First-principles data

the gas-phase reaction AuCl(CO) → AuCl + CO was studied in PBE0-D3(BJ), where its length of the Au-C bond to the dissociating ligand before dissociation equals 1.876 Å, its total bond order to the leaving ligand (Wiberg-Mayer analysis) equals 0.82, its relaxed bond stiffness (inverse compliance) of the bond being cleaved equals 342 N/m, its q_Bader(LG), reactant (LG = leaving group) equals 0.05 e and its unrelaxed electronic dissociation energy equals 234 kJ mol⁻¹.
the gas-phase reaction AuMe3(CNMe) → AuMe3 + CNMe (CNMe: methyl isocyanide) was studied in PBE0-D3(BJ), where its length of the Au-C bond to the dissociating ligand before dissociation equals 1.998 Å, its total bond order to the leaving ligand (Wiberg-Mayer analysis) equals 0.46, its relaxed bond stiffness (inverse compliance) of the bond being cleaved equals 197 N/m, its q_Bader(LG), reactant (LG = leaving group) equals 0.16 e and its unrelaxed electronic dissociation energy equals 166 kJ mol⁻¹.